| compound | space group | system | method | remark | result |
|---|---|---|---|---|---|
| TiF3-NH2 cluster (model of an oxidised titanium nitride surface) at the second transition state of aqueous Ti-N cleavage by HCl | - | 3 further explicit waters, etchant at 1 mol/L, its parts already together, a path on which the metal first binds the new group; at this point: Ti-N breaks | B3LYP-D4/C-PCM | - | Ti-N distance (bond to the leaving group) 3.031 Å; magnitude of the imaginary frequency 127 cm-1 |
| diamond(100)-(2×1), with one H on each dimer atom | - | etch step (*C)2(*CH)CH + CF3(g) → (*C)2(*CH)C• + CHF3(g) (CF3• taking H), 1.01 nm² cell | HSE06-D3(BJ)//r2SCAN+rVV10 | its k-points omit Γ, so the gap may be too wide | lowest unoccupied level of the slab (after the step, with any gaseous product gone, relative to vacuum) -1.46 eV |
| clean NiSi(010) surface (indexed in Pnma with b as the shortest axis) | - | surface Si atom (bonded to 4 Ni and Si, and to N of the adsorbate; 0.2 Å above the adsorbate-free surface's top heavy atom) beside intact adsorbed Ta(NMe2)5, coverage 0.44 per nm² | RPBE ΔSCF on r2SCAN+rVV10 geometries | its lab check passed, but had no case like this; the thin slab distorts; the surface is metastable, as it has a lower form; at best metastable, as a reacted form is lower | core-level Si 2p3/2 binding energy (from the Fermi level, calibrated to one measured line) 100.00 eV; core-level Si 2p3/2 binding-energy shift (relative to the substrate's own line) 0.33 eV |
| zinc-blende ZnTe | - | Al_Zn–P_Te complex, charge 0, C3v symmetry, local vibrational mode: the 2nd highest of 6 found about its light atoms, 2-fold degenerate | RPBE at r2SCAN's lattice | the defect has a further local mode, which wasn't calculated; further local modes may be missing | harmonic wavenumber (64-site cell, one k-point) 326 cm-1 |
| HfC | Fm-3m | Rh migration by the vacancy mechanism, on C's site, paired with a vacancy of C | RPBE on r2SCAN geometries | the same calculation in r2SCAN missed its lab check | activation energy of diffusion at a fixed vacancy concentration 2.65 eV |
| OsAl | Pm-3m | He trapped at a vacancy of Al, He next to 7 Al and 7 Os, one Os atom moved from its own site to a site of Al | r²SCAN | rough, from a coarse k-mesh | relaxation volume 2.1 Å³ |
| [Mn(H3SiO4)2(H2O)4] (solvent: water) | - | octahedral, sextet, ligand bound by 2 O, protonated at O ×6; ligand, in any protonation state: silicate | B3LYP-D4/C-PCM with no outer waters | - | highest harmonic wavenumber 3835 cm-1 |
| otherwise H-covered Si(001)-2×1 | - | band of the antisymmetric Ge-H stretch of GeH3 bonded to Ge (mixed with the antisymmetric Ge-H stretch of GeH3 bonded to Si; 2 modes per cell) at the reacting site after the step Ge2H6(g) → GeH3* + GeH3* (at the two atoms of one dimer (bare Si and bare Ge)), 2.4 nm² cell | GGA-PBEsol | the product may have lower forms | mean length of the stretching bonds 1.536 Å |